Simulation summary

Formula  Space group  Functional  Result
CdS2Zn  P3m1, #156  DFT (PBE)  shear modulus (VRH average) 22.87 GPa; E_Hill 60.84 GPa; C11 88.11 GPa; C12 44.98 GPa; C13 39.32 GPa
Zr4Al2CN  P-3m1  DFT (PBEsol)  calculated bandgap 0.00 eV
AlInN2  R-3m, #166  DFT (PBEsol)  C33 468.6 GPa; C44 121.8 GPa; Hill-averaged Poisson ratio 0.238; longitudinal sound velocity vl (polycrystalline) 7.651 km s⁻¹; transverse acoustic velocity vT in polycrystalline form 4.487 km s⁻¹; θD from the mean sound velocity 677.9 K
CaPd5  P6/mmm  DFT (PBEsol)  average DOS within approximately ±0.2 eV of the Fermi level 0.865 states/eV per atom; shear modulus (VRH average) 60.59 GPa; E_Hill 158.5 GPa; C11 205.5 GPa; C12 94.25 GPa; C13 94.44 GPa